Calculated properties

According to HSE06, Si on Hf's site next to a vacancy of O in monoclinic HfO2 (space group P21/c) (charge -1, spin 1/2, on the O site with 3 Hf at a mean 2.08 Å, about C1 symmetry, nucleus: O with 3 Hf at 2.04 to 2.14 Å, 2.88 Å from the atom with the most spin) has a ¹⁷O isotropic hyperfine coupling constant of -15.8 MHz, an A_dip(¹⁷O) (A∥ = A_iso + 2A_dip) of -1.53 MHz, an electric quadrupole interaction constant eQV_zz/h of O-17 of -0.85 MHz, an asymmetry of the EFG tensor of 0.76, a N↑ − N↓ in the atom's Voronoi cell of 0.023 electrons and a s contribution to the site's PAW-sphere spin magnetisation of 0.002 electrons.
According to HSE06, Y_Si in alpha-quartz SiO2 (space group P3221) (charge +1, spin 1, about C1 symmetry, nucleus: O with 2 Si at 1.61 Å, 2.6 Å from the atom with the most spin) (remark: a lower, rearranged state exists) has a ¹⁷O isotropic hyperfine coupling constant of -6.98 MHz, an A_dip(¹⁷O) (A∥ = A_iso + 2A_dip) of -1.97 MHz, an electric quadrupole interaction constant eQV_zz/h of O-17 of -5.38 MHz, an asymmetry of the EFG tensor of 0.25, a N↑ − N↓ in the atom's Voronoi cell of 0.021 electrons and a s contribution to the site's PAW-sphere spin magnetisation of 0.002 electrons.
According to HSE06, the v_Si–v_O pair in HfSiO4 (space group I41/amd) (charge -3, spin 1/2, about Cs symmetry, nucleus: O with 2 Hf at 1.92 to 1.98 Å, 4.51 Å from the atom with the most spin) has a ¹⁷O isotropic hyperfine coupling constant of -5.08 MHz, an A_dip(¹⁷O) (A∥ = A_iso + 2A_dip) of -2.74 MHz, an electric quadrupole interaction constant eQV_zz/h of O-17 of 1.61 MHz, an asymmetry of the EFG tensor of 0.13, a N↑ − N↓ in the atom's Voronoi cell of 0.037 electrons and a s contribution to the site's PAW-sphere spin magnetisation of 0.001 electrons.
At the PBEsol on HSE06 geometries level, the O_i–H_i pair in alpha-Al2O3 (space group R-3c) (charge 0, spin 1/2, about C1 symmetry, nucleus: O with 1 H at 1.00 Å and 2 Al at 1.82 to 1.95 Å, part of the defect, 1.86 Å from the atom with the most spin) (remark: this charge is never the stable one) shows a ¹⁷O isotropic hyperfine coupling constant of -67.7 MHz, an A_dip(¹⁷O) (A∥ = A_iso + 2A_dip) of -65.0 MHz, an electric quadrupole interaction constant eQV_zz/h of O-17 of -2.81 MHz and a N↑ − N↓ in the atom's Voronoi cell of 0.344 electrons.